r2SCAN meta-GGA predicts that half-Heusler TiRhBi has an rms displacement of Ti along one axis at 0 K of 4.3 pm, an rms displacement of Ti along one axis at room temperature of 7.6 pm, an rms displacement of Rh along one axis at 0 K of 3.5 pm, an rms displacement of Rh along one axis at room temperature of 7.6 pm, an rms displacement of Bi along one axis at 0 K of 3.0 pm and an rms displacement of Bi along one axis at room temperature of 7.4 pm.
HSE06 + SOC gives valence-band holes in rhombohedral RbTl(SO<sub>4</sub>)<sub>2</sub> in R32 a thermopower at 900 K for a doping level of 1e+18 cm⁻³ of 830 uV/K, a thermopower at 900 K for a doping level of 1e+19 cm⁻³ of 632 uV/K, a thermopower at 900 K for a doping level of 1e+20 cm⁻³ of 434 uV/K and a thermopower at 900 K for a doping level of 1e+21 cm⁻³ of 239 uV/K.